First-principles data

Calculations on Al2C2Sr (P-3m1) with PET-OMat-S (machine-learned potential) yield a formation energy per atom of -0.14 eV per atom.

Calculations on AsInS4 (I-4) with TM yield a formation energy per atom of -0.29 eV per atom.

Calculations on Ba2CN2BrI (Cm) with MACE-MPA-0+D3(BJ) (machine-learned potential) yield a formation energy per atom of -1.55 eV per atom.

With hybrid DFT (HSE06), we obtain for K2NiF4-type Rb2ZnF4 (I4/mmm) a formation energy per atom of -2.72 eV per atom.

With LAK, we obtain for AlIr2NbSr (I-4m2) a formation energy per atom of -0.74 eV per atom.

Calculations on LaBiSc2O6 (R3) with DFT-PBEsol yield a formation energy per atom of -3.00 eV per atom.

With hybrid DFT (HSE06), we obtain for CdCu2S3SeSn (Cm) a formation energy per atom of -0.53 eV per atom.

Calculations on Al3NiRu4Ti2 (P4mm) with DFT-PBEsol yield a formation energy per atom of -0.70 eV per atom.